Calculated properties

Na3HfRuO6 in R-3c was studied in r2SCAN, where its calculated band gap equals 1.4 eV.

Cu<sub>2</sub>NiWO<sub>5</sub> in P-1 was studied in r²SCAN+U, where its V/N equals 12 A^3/atom.

Within r²SCAN+rVV10, NiScSe in I4/mmm is found to have a V/N of 20 A^3/atom.

AgHg<sub>2</sub>GaS<sub>4</sub> in I-4 was studied in derived from r²SCAN and from the RPA on formation and cohesion (on r²SCAN's orbitals), where its absolute difference between the RPA and DFT formation energies equals 0.00 eV atom⁻¹.